* SrPt2InSn (space group P4/nmm): r²SCAN interband ε2 (0.5 eV) 73, interband ε2 (0.75 eV) 53, interband ε2 (1 eV) 29, interband ε2 (1.25 eV) 19, interband ε2 (1.5 eV) 15, interband ε2 (2 eV) 9.7
* Mn2C (space group Pnnm): r²SCAN interband ε2 (0.5 eV) 20, interband ε2 (0.75 eV) 16, interband ε2 (1 eV) 17, interband ε2 (1.25 eV) 19, interband ε2 (1.5 eV) 21, interband ε2 (2 eV) 18
* Mg6Ir2Zn (space group P42/mnm): r²SCAN interband ε2 (0.5 eV) 81, interband ε2 (0.75 eV) 80, interband ε2 (1 eV) 49, interband ε2 (1.25 eV) 29, interband ε2 (1.5 eV) 23, interband ε2 (2 eV) 15
* Na2Sn3Te6 (space group C2/m): r2SCAN+rVV10 interband ε2 (0.5 eV) 0.41, interband ε2 (0.75 eV) 0.48, interband ε2 (1 eV) 1.6, interband ε2 (1.25 eV) 2.5, interband ε2 (1.5 eV) 3.9, interband ε2 (2 eV) 6.5
* SrPdAs (space group I41md): r²SCAN interband ε2 (0.5 eV) 33, interband ε2 (0.75 eV) 11, interband ε2 (1 eV) 13, interband ε2 (1.25 eV) 7.2, interband ε2 (1.5 eV) 9.0, interband ε2 (2 eV) 13
* CaAg2In3 (space group Immm): r²SCAN interband ε2 (0.5 eV) 80, interband ε2 (0.75 eV) 52, interband ε2 (1 eV) 46, interband ε2 (1.25 eV) 53, interband ε2 (1.5 eV) 37, interband ε2 (2 eV) 18
* La4IrZn (space group F-43m): r²SCAN interband ε2 (0.5 eV) 117, interband ε2 (0.75 eV) 69, interband ε2 (1 eV) 54, interband ε2 (1.25 eV) 48, interband ε2 (1.5 eV) 35, interband ε2 (2 eV) 19
* Pt2SnBi2 (space group P21/m): r2SCAN+rVV10 interband ε2 (3 eV) 13, interband ε2 (5 eV) 7.1
* Pt3Ag (space group P4/mmm): r²SCAN interband ε2 (0.5 eV) 119, interband ε2 (0.75 eV) 73, interband ε2 (1 eV) 52, interband ε2 (1.25 eV) 37, interband ε2 (1.5 eV) 32, interband ε2 (2 eV) 20
* Mg2Rh4Zn3 (space group C2/m): r²SCAN interband ε2 (3 eV) 10, interband ε2 (5 eV) 6.0
* Ba3AuN (space group P21/m): r2SCAN+rVV10 interband ε2 (3 eV) 4.1, interband ε2 (5 eV) 4.6
* Sc2HfAu3 (space group Cmmm): r²SCAN interband ε2 (3 eV) 6.8, interband ε2 (5 eV) 7.2
* Pt3AgB (space group C2/m): r²SCAN interband ε2 (3 eV) 9.0, interband ε2 (5 eV) 7.1
* Y2Pd4InSi3 (space group P-4m2): r²SCAN interband ε2 (0.5 eV) 67, interband ε2 (0.75 eV) 33, interband ε2 (1 eV) 24, interband ε2 (1.25 eV) 17, interband ε2 (1.5 eV) 13, interband ε2 (2 eV) 11
* La2Rh2Ir5 (space group R-3m): r²SCAN interband ε2 (3 eV) 17, interband ε2 (5 eV) 8.5
* Mn2AuC (space group R-3m): r²SCAN interband ε2 (0.5 eV) 148, interband ε2 (0.75 eV) 77, interband ε2 (1 eV) 61, interband ε2 (1.25 eV) 31, interband ε2 (1.5 eV) 22, interband ε2 (2 eV) 20